Computed values

With r2SCAN, we obtain for N6 Na3 Pu1 Th2 in C2/m, no. 12 a mean Bader effective charge QB of Na of 0.84 e, a mean Bader effective charge QB of Th of 2.37 e, a mean Bader effective charge QB of Pu of 2.20 e and a mean Bader effective charge QB of N of -1.58 e.

Calculations on Cl3 Cs4 F1 in Cmmm, no. 65 with r2SCAN+rVV10 yield an energy above the ground-state hull of 66 meV/atom, a crystal binding energy relative to isolated atoms of 3.41 eV per atom and a crystallographic density Dx of 3.64 g cm⁻³.

Calculations on Co9 Fe1 Ta2 in P4/mmm, no. 123 with r2SCAN yield an unscreened plasma energy of the conduction electrons of 3.41 eV, an unscreened plasma energy (minimum over polarisation directions) of 2.77 eV, an energy of the lowest plasmon mode of 16.47 eV, a percentage of solar radiation absorbed by an opaque slab of 38 %, a T_lum (film thickness 10 nm) of 12 % and a hyperbolic bandwidth of 0.00 eV.

Calculations on Tm5Sb3 in Pnma with r2SCAN+rVV10 yield an ε2 at 3 eV excluding the intraband (Drude) term of 12 and an ε2 at 5 eV excluding the intraband (Drude) term of 9.8.

With r2SCAN, we obtain for Mg1 Sc4 Y1 in P4/mmm, no. 123 a reflectance (λ = 450 nm) of 48 %, a reflectance (λ = 550 nm) of 55 %, a reflectance (λ = 633 nm) of 56 % and a reflectance (λ = 650 nm) of 55 %.

With r2SCAN+rVV10, we obtain for C₁₇H₁₁N₃O₃ in P2₁, no. 4 a nearest-neighbour bond length d(H–O) of 1.00 angstrom, a nearest-neighbour bond length d(C–H) of 1.08 angstrom, a nearest-neighbour bond length d(C–O) of 1.21 angstrom, a shortest N–N distance of 1.26 angstrom, a nearest-neighbour bond length d(C–N) of 1.32 angstrom and a shortest C–C distance of 1.37 angstrom.

Calculations on S3 Ti1 Y1 in Pnma, no. 62 with r2SCAN yield a μ_Ti of 0.75 μB.

Calculations on Br4 K1 Tl1 in Pnna, no. 52 with r2SCAN+rVV10 yield a calculated band gap Eg of 2.1 eV.

Calculations on Bi2 Ca2 Se5 in P3̄m1, no. 164 with r2SCAN+rVV10 yield a K/G of 1.59, a compressional wave velocity of 3.45 km/s, a transverse sound velocity of 2.02 km/s, an average elastic wave velocity vm of 2.24 km/s, a ΘD of 220 K and a minimum lattice thermal conductivity of 0.45 W/mK.

Calculations on As1 Ca1 O5 V1 in P2₁, no. 4 with r2SCAN yield a mean Bader effective charge QB of Ca of 1.66 e, a mean Bader effective charge QB of V of 1.90 e, a mean Bader effective charge QB of As of 2.81 e and a mean Bader effective charge QB of O of -1.27 e.

With r2SCAN shifted to the HSE06 gap, we obtain for Li1 O4 Sc1 Ti1 in Imma, no. 74 a n(0) of 2.02, an ε∞ of 4.09, a refractive index at 589 nm of 2.08, an optical birefringence (λ → ∞) of 0.074, a birefringence at 589 nm of 0.087 and an Abbe's number of 26.

Calculations on C15H15Br2NO4 in P-1 with r2SCAN+rVV10 yield a mean Bader effective charge QB of C of 0.36 e, a mean Bader effective charge QB of H of 0.06 e, a mean Bader effective charge QB of O of -1.19 e, a mean Bader effective charge QB of N of -1.33 e and a mean Bader effective charge QB of Br of -0.06 e.

Calculations on Pd6 Sb1 Si1 Sr2 in C2/m, no. 12 with r2SCAN yield an electronic DOS at the Fermi energy of 0.41 per eV per atom.

With r2SCAN shifted to the HSE06 gap, we obtain for Ba1 F5 Y1 in C2/c, no. 15 a refractive index n at 38° from [100] (λ = 589 nm) of 1.54, a refractive index n for 589 nm light polarised at 41° to the c axis of 1.55 and an index of refraction for b-polarized light (589 nm) of 1.55.

Calculations on Ga2 Sc13 in P1̄, no. 2 with r2SCAN yield a magnetization of 0.024 T and an electron spin polarisation at εF of 0.0 %.

With r2SCAN, we obtain for Hf1 Zn6 Zr5 in Cmmm, no. 65 a calculated band gap Eg of 0.0 eV.